Task: estimate the HSE06 ΔSCF on r2SCAN+rVV10 geometries result for a surface Zn atom (bonded to 4 O, and to Cl of the adsorbate; 1.2 Å below the adsorbate-free surface's top heavy atom; one of 2 alike) beside reacted Cl2 (split into Cl (on Zn) and Cl (on O and Zn)) on hydroxylated w-ZnO(0001) with a bridging OH coverage of 5.6 nm⁻² (coverage 0.92 × 10¹⁴ cm⁻²) (remark: its lab check passed, but had no case like this; the slab has an unscreened polarization field; the slab's own field lowers the top's lines by roughly 0.2 eV against the substrate's; its calibration, in a metal, may not carry over; other products may be lower).
Answer: Zn 2p3/2 binding energy (referenced to the vacuum level of the adsorbate-free surface, calibrated to one measured line) 1024.29 eV